First-principles data

Within r2SCAN and r2SCAN+rVV10, LiReO2F4 (P-421m) (remark: signs depend on the cell's orientation) is found to have an electronic contribution to the Pockels coefficient r41 of 0.01 pm/V and an electronic contribution to the Pockels coefficient r63 of 0.01 pm/V.

Ni3Ca2O8 (C2/m) was studied in r2SCAN+U+SOC (remark: The undoped crystal's own electrons and holes change the coefficient by 10 μV/K or more up to 10¹⁹ per cm³ at 900 K, and the second set's often at heavier doping and lower temperature too. Those values hang on the gap, and on giving electrons and holes the same relaxation time. HSE06 gives these bands a gap of 2.47 eV), where its intrinsic thermopower at 600 K with a scattering rate proportional to the density of states equals -187 μV/K and its intrinsic thermopower at 900 K with a scattering rate proportional to the density of states equals -172 μV/K.

Within r2SCAN+rVV10, ZnBr2 (I41/acd) (absolute temperature 300 K) is found to have a frequency at which the normalised accumulated lattice thermal conductivity reaches 50% of 20 cm⁻¹ and a frequency at which the normalised accumulated lattice thermal conductivity reaches 90% of 53 cm⁻¹.

Rb2PtCl6 (Fm-3m) was studied in r2SCAN+rVV10 (remark: without LO-TO splitting), where its top zone-centre optical mode equals 343 cm⁻¹.